Simulation summary

According to SCAN, a neutral Zn-site vacancy (V(Zn)) in ordered Mg₀.₅Zn₀.₅O [R-3m] (28-atom cell, chemical potentials of the pure elements) (remark: doubtful: it includes the strain energy of another functional's geometry) has an E_f of 5.37 eV.